Task: estimate the DFT-HSE06 result for As incorporated on the Si sublattice neighboring Sn incorporated on the Si sublattice (As_Si–Sn_Si) in alpha-quartz SiO2 (charge-state-specific ground-state geometry) (remark: not checked against measurements).
Answer: lowest principal value of the defect elastic dipole, q = +1, Fermi energy at the valence-band maximum (expansion positive) -3.4 eV, intermediate principal value of the force dipole tensor (elastic dipole, positive for dilation of the crystal) in the +1 charge state, EF at the valence band top 1.3 eV and maximum eigenvalue of the elastic dipole tensor Pij for q = +1 and EF = E_VBM (positive = expansive) 4.4 eV

Task: estimate the DD-PBE0 on HSE06 geometries result for Al incorporated on the Zr sublattice neighboring W incorporated on the Hf sublattice (Al_Zr–W_Hf) in ordered Hf0.5Zr0.5O2 (space group Pc) (polar orthorhombic phase, Hf and Zr in alternate (001) planes, charge -3, spin 1, about C1 symmetry, nucleus: Hf with 7 O at 2.07 to 2.22 Å, 3.31 Å from the atom with the most spin) (remark: hardly checked against measurements for such a metal; the isotropic part lacks core polarization).
Answer: ¹⁷⁷Hf isotropic hyperfine parameter a_iso 5.28 MHz and ¹⁷⁷Hf anisotropic hyperfine parameter b (A∥ = a + 2b) 0.44 MHz

Task: estimate the RPBE on r²SCAN geometries result for Ga migration by the vacancy mechanism in VN (space group P-6m2) (on N's site, paired with a vacancy of N) (remark: not checked against measurements; a structure wasn't relaxed in its final electronic state).
Answer: impurity–vacancy binding energy (positive if attractive) 0.50 eV

Task: estimate the ωB97M-V/SMD//B3LYP-D4 result for the second intermediate in the aqueous cleavage of the Si-Si bond of Si(OH)3-Si(GeH3)3 (a cluster model of SiGe) by F⁻ (3 further explicit waters, etchant at 1 mol/L, associative path; at this point: with the bond broken and a new group on the center).
Answer: IAO partial charge of the central Si 1.99 e, IAO atomic charge on the departing Si atom -0.37 e and Wiberg bond index (WBI) for the new Si-F bond 0.61

Q: What does PBE0-D3(BJ)/SMD//B3LYP-D4 give for the oxidation by aqueous ClO⁻ of the Si-Si bond at a (100)-like SiH(OH)-Si edge site of the H-terminated Si10 cage model of silicon (explicit solvation by 3 extra waters, 1 molar etchant, oxidation in more than one elementary step) (remark: this method missed its lab check; only the oxidant's O transfer was searched, and its Cl transfer may be much faster)?
A: The Δ‡G at 25 °C (greatest increase from the reactants or any preceding local minimum) is 42.1 kJ/mol and the lg(k/s⁻¹) per bond from Eyring theory at 25 °C and c(etchant) = 1 mol/L is 5.4.

Task: estimate the DFT-PBEsol result for the band of the Ge-B stretch of BH2 bonded to two Ge (the lower in wavenumber of 2 such; one mode per cell) at the reacting site after the step BH3(g) + H* → BH2* + H2(g) (at a surface Ge atom next to Ge) on H-passivated Si(001)-2×1 (2.4 nm² surface cell) (remark: the product may have lower forms).
Answer: harmonic normal-mode frequency 371 cm⁻¹

Q: What does LAK with a full core hole on r²SCAN geometries give for an O atom (neighbours Ga at 1.78 Å (which has 4 O), Ga at 1.79 Å (4 O); 3.12 Å from the defect) at an O vacancy (charge +2; the missing O was bonded to 2 In and 1 Ga; nearest metals In at 2.2 Å, In at 2.3 Å, Ga at 2.8 Å, Ga at 3.3 Å and Ga at 3.5 Å) in amorphous In-Ga-O with In:Ga = 1:2 (spectral broadening 1 eV, measured ZnO peak used as the energy calibration standard) (remark: not checked against measurements; a learned potential made the glass; includes a lasting rearrangement of the glass)?
A: The O K-edge absorption intensity at the top of peak 1 of 3 (as a cross section) is 1.11 Mb, the σ_peak (O K-edge, 2nd of 3 peaks) is 0.74 Mb and the σ_peak (O K-edge XAS, peak 3 of 3) is 0.44 Mb.

Task: estimate the HISS result for a Si vacancy neighboring H in an interstitial position (V_Si–H_i) in zinc blende Si0.5Ge0.5 (ordered alloy, total magnetic moment 2 μB for q = -1 and 1 μB for q = -2) (remark: the spin is unsure; from an extrapolated curve; such barriers missed their lab check, and real ones can be far lower).
Answer: classical electron-capture energy barrier from the crossing of the configuration-coordinate curves, initial charge -1 0.00 eV and Eb,p (classical, CC diagram, q = -2 before capture) 1.45 eV

Q: What does RPBE//rev-vdW-DF2 give for the CH3 adsorbate on the Rh(111) slab with a pre-existing adlayer of 1.9 Cp rings/nm² (supercell area of 1.57 nm²) (remark: the same calculation in rev-vdW-DF2 missed its lab check on clean surfaces)?
A: The adsorption energy, with more negative values meaning stronger binding is -1.43 eV.

Q: What does HSE06 on r²SCAN geometries give for crystalline GaAs (F-43m) containing 6.25 Y_Ga impurities per hundred Ga sites (1.4×10²¹ cm⁻³) (neutral dopants arranged periodically, fixed undoped r2SCAN cell, without spin-orbit interaction) (remark: not checked against measurements)?
A: The number of free carriers each dopant contributes to the host bands is 0.00, the theoretical host bandgap before doping is 1.300 eV and the theoretical HOMO–LUMO gap of the doped supercell over the sampled k-points is 1.525 eV.

Task: estimate the r²SCAN+rVV10 result for the reaction Zn-O + H2O → Zn-OH + H-O of one molecule with one Zn-O bond in ZnSnO3 glass (at one 1.98 Å bond picked for a low product, with the attacked Zn bonded to 5 O, and the leaving O to 2 Zn and 2 Sn at angles of 94°, 102° and 108° to the bond, at the transition state) (remark: a learned potential made the glass; other bonds change too; the attacked bond doesn't fully break).
Answer: Bader charge on the attacked Zn atom 1.30 e, QTAIM charge of the leaving O atom -1.30 e, Bader charge on the O atom of the molecule -1.31 e and net atomic charge of the transferred H from Bader analysis 0.59 e

Q: What does r²SCAN+rVV10 give for one NO molecule in Si28B24N54C8H10 model of amorphous SiBCN with 8 at.% hydrogen (static, min.-energy site, 1 cell, d(center–nearest atom) = 3.01 Å in pristine glass, min. contact d(N···H) = 2.44 Å) (remark: the glass is a bond-switching model; the search can miss sites where the gas takes an electron or reacts; for the intact gas, which may also react with the glass)?
A: The highest harmonic normal-mode frequency of the gas species with the glass network fixed is 1990 cm⁻¹, the ω_harm of the guest (2nd highest mode, fixed host) is 150 cm⁻¹, the 3rd highest harmonic frequency from the guest-only partial Hessian is 130 cm⁻¹, the 4th highest guest harmonic frequency in the frozen-host approximation is 100 cm⁻¹, the 5th highest guest harmonic frequency in the frozen-host approximation is 90 cm⁻¹ and the 6th highest guest harmonic frequency in the frozen-host approximation is 70 cm⁻¹.